r²SCAN run on InZrS2 (R3m, no. 160) finished: minimum plasma energy over polarizations = 1.68 eV, solar-weighted absorptance of a planar surface = 55 %, quasi-static Q_LSPR (−ε1/ε2) at 633 nm = 0.00, reflectivity at 633 nm = 15 %, visible light transmittance of a film 10 nm thick = 64 %, reflectance difference between polarizations at 633 nm = 16 points